First-principles data

Within HSE06 ΔSCF on r2SCAN geometries, an In atom (with a share of the trapped electrons; neighbours O at 2.19, 2.20, 2.27, 2.42 and 2.44 Å; nearest metal In at 2.97 Å; 2.66 Å from the defect) at interstitial H (charge -1; as a hydroxyl; nearest metals In at 2.5 Å, In at 2.7 Å, In at 2.7 Å, In at 2.7 Å and In at 2.8 Å) in non-crystalline In-Ga oxide of metal composition In:Ga = 3:1 (remark: not checked against measurements; a learned potential made the glass; it may ionize in a larger cell; metals trap two of the electrons, and in HSE06 such forms are almost never as stable as charge +1; without the cell's charged background, about 0.2 eV higher per unit of positive charge) is found to have a core-electron binding energy shift ΔCEBE of In 3d from the In mean in the defect-free film of -0.68 eV. Within ωB97M-V//r2SCAN+rVV10, Ge(100)-(2×1) with one H on each dimer atom, with adsorbed AlMe2Cl (associative (non-dissociative) adsorption at 0.78 nm⁻²) (remark: not checked against measurements; counts from the monomer, though the vapour can be largely dimers) is found to have a binding energy to the surface (negative if bound) of -0.72 eV. Within PBE0-D3(BJ), the gas-phase reaction Ir(Me-amd)3 + H2O → Ir(OH)(Me-amd)2 + HMe-amd (Me-amd: N,N'-dimethylacetamidinato) (remark: not checked against measurements; the saddle lies below the separated products; the barrier from the reactants' complex may be much higher) is found to have a Δ‡H (one step, 298 K, from separated reactants) of 56.2 kJ/mol and an Eyring activation entropy of one step at 298 K and 1 bar, with separated reactants as reference of -190 J/(mol K). the reaction SiClI3* → SiClI2* + I* on Si-terminated TiSi(210) (axes b < c < a) was studied in RPBE//rev-vdW-DF2 (remark: not checked against measurements; an adsorbate has partly split), where its reaction energy E_rxn, non-interacting separate adsorbates equals -0.67 eV. Hf₀.₅Zr₀.₅O₂ in the tetragonal P42/nmc structure with Ca replacing 3.12% of the cations, charge-balanced by vacancies on 1.56% of the O sites (+1% biaxial strain relative to the polar phase's (111) plane, lowest-energy orientation for this phase, one Zr₁₆Hf₁₅CaO₆₃ SQS cell) was studied in PBEsol (remark: not checked against measurements), where its shortest lattice parameter of the pseudocubic cell equals 5.078 Å, its intermediate pseudocubic lattice parameter equals 5.078 Å and its length of the longest pseudocubic cell edge equals 5.191 Å. HCl/GaN(101̄0) (3.0 molecules nm⁻² adsorbed on the clean surface) (0.99 nm² slab cell) was studied in RPBE//r2SCAN+rVV10, where its change in vacuum level on surface modification, aligned to the potential in the slab interior equals 1.14 eV. H + B(CH₃)₃ → H₂ + B(CH₂)(CH₃)₂ (abstraction, gas phase) was studied in PBE0-D3(BJ)//ωB97X-D3(BJ), where its molar reaction enthalpy ΔrH at T = 298 K equals -25.6 kJ/mol. The band of the symmetric C-H stretch of CH3 bonded to Si (3 modes per cell) at the reacting site after the step O-H* + SiMe3Cl → O-SiMe3* + HCl on a-SiO₂ with 4.1 surface OH sites per nm² (1.5 nm² per periodic cell) was studied in PBEsol (remark: not checked against measurements; one small patch, and a learned potential made the glass; the product may have lower forms; rough, from few k-points), where its per-cell infrared absorption intensity summed over x and y in the surface plane equals 28 km/mol.